Computed values

BEEF-vdW run on Pt3Ag7, (110) film, about 9 Å thick ({111} on the underlying cubic axes), with Hg for the outermost Ag (remark: doubtful) finished: N(E) within ~0.2 eV of EF = 0.500 states/eV per atom
DD-r²SCANH run on LiNbO3-type TaLiO3 finished: computed maximum bandgap in the neighbourhood of the Fermi energy = 5.898 eV, computed ε(lowest unoccupied) − ε(highest occupied) = 5.898 eV [expt.: band gap = 4.8 eV]
PBEsol run on Au6Pd2Hf, (100)-oriented film, approximately 12 Å thick, indexed in the ordered unit cell, with Ag on the outermost Au sites finished: N(E) within ~0.2 eV of EF = 0.431 states/eV per atom
PET-MAD-S 1.6 (machine-learned potential) run on SnGeSi4C4 in #8 finished: volume = 13.0 Å3/atom